Calculated properties

[r2SCAN on r2SCAN+rVV10 geometries] (2×2)-O_hcp/Ru(0001) at θ_O = 0.25, surface Ru atom (bonded to 9 Ru, and to I and Ti of the adsorbate; 1.2 Å below the adsorbate-free surface's top heavy atom) beside reacted TiI4 (split into ITi (on O and Ru) and 3 × I (on Ru)), coverage 0.99 per nm² (remark: other products may be lower): ground-state q_Bader(Ru) = -0.08 e, Bader charge of Ru with the core hole (hole charge included) = -0.35 e